CaRh3Ga2 (P6/mmm), (10-10) surface by RPA, on RPBE's structures → H adsorption energy (RPA) -0.85 eV
Ag13Ga2 (P-1) by r2SCAN+rVV10 → ρ<sub>calc</sub> 10.19 g/cm3, E<sub>hull</sub> (compound itself excluded from the hull) 12 meV atom⁻¹, crystal binding energy relative to isolated atoms 3.15 eV atom⁻¹, density of states at the Fermi level 0.26 per eV per atom
ZnTi<sub>3</sub>N (Cmcm, #63), (130) surface plane by r²SCAN → work function Φ 3.95 eV
PtBrCl (R-3m, #166), (0001) surface plane by r2SCAN+rVV10 → surface formation energy 0.17 J m⁻²
Cd<sub>4</sub>MgSc<sub>3</sub> (Im-3m, #229) by r²SCAN → theoretical bandgap 0.00 eV
YbB<sub>2</sub> (P6/mmm, #191) by r²SCAN (remark: the magnetic order is undecided) → net magnetization 0.00 Bohr magnetons per atom
ordered Ga<sub>0.5</sub>Al<sub>0.5</sub>Bi (I-42d, #122) by r2SCAN+rVV10 → bulk modulus B 45 GPa
CuYBaSe<sub>3</sub> (Cmcm, #63) by HSE06 → theoretical bandgap 1.77 eV
Nd3N2SeBr (Pnma) by derived from HSE06, and from the study of doping limits (r2SCAN, against HSE06's band edges) → width of the Fermi-level window between the doping limits 0.66 eV
Na<sub>2</sub>BSO<sub>4</sub>F<sub>3</sub> (P-1, #2) by G0W0 from r2SCAN, before the exciton → one-shot GW bandgap before subtracting the exciton binding energy 10.57 eV
ZrSc<sub>4</sub>N<sub>5</sub> (I4/m, #87), (310) surface plane by r²SCAN → E<sub>ad</sub> (intact NH<sub>3</sub>, r2SCAN) -0.74 eV
V<sub>2</sub>Mg<sub>3</sub>O<sub>8</sub> (R-3m, #166) by HSE06 → theoretical lowest direct bandgap 5.00 eV [measured: V2Mg3O8 (Cmce): optical gap = 3.85 eV (fundamental absorption boundary, optical absorption)]